With GGA-PBEsol, we obtain for Ru2NiPdP2 (P-4m2) a calculated energy band gap of 0.0 eV.
Calculations on TaAgAl (I4mm) with rev-vdW-DF2 yield a calculated energy band gap of 0.0 eV.
Calculations on BaSrCd2Zn2 (P-3m1) with WC yield a calculated energy band gap of 0.0 eV.
With OFR2, we obtain for TeSe2 (P41212) a calculated energy band gap of 0.5 eV.
Calculations on Ca3Zn3BiSb2H3 (R3) with DD-RSH-CAM yield a calculated energy band gap of 1.5 eV.
Calculations on ZrWSe3Te (P3m1) (at 4 GPa) with sX-LDA yield a calculated energy band gap of 0.0 eV.
Calculations on hexagonal calcium hydride (started as Cmcm) with TPSS yield a calculated energy band gap of 1.0 eV.
With BEEF-vdW, we obtain for antiperovskite Co3InN (on the lattice of Co3PdN) a calculated energy band gap of 0.0 eV.